Computed values

Calculations on CsKLi2O2 (Cm) with HSE06 yield a minimum optical phonon frequency ω_min at the Γ point (imaginary modes negative) of 44.90 cm⁻¹.
Calculations on K3Ta2BiO9 (P-3m1) (+2.25% (0001) biaxial strain) with MACE-MPA-0 (machine-learned potential) yield a minimum optical phonon frequency ω_min at the Γ point (imaginary modes negative) of 92.48 cm⁻¹.
Calculations on TlScF6 (R-3) (uniaxial strain ∥ [0001]: +1.2%) with r2SCAN yield a minimum optical phonon frequency ω_min at the Γ point (imaginary modes negative) of 104.4 cm⁻¹, an average high-frequency dielectric constant of 2.456, an isotropically averaged refractive index n(λ → ∞) of 1.567 and a birefringence (ne − no) of 0.037.
Calculations on ZnAl2SiO6 (R3) with r2SCAN yield a minimum optical phonon frequency ω_min at the Γ point (imaginary modes negative) of 141.1 cm⁻¹, an average high-frequency dielectric constant of 3.315, an isotropically averaged refractive index n(λ → ∞) of 1.821 and a birefringence (ne − no) of -0.012.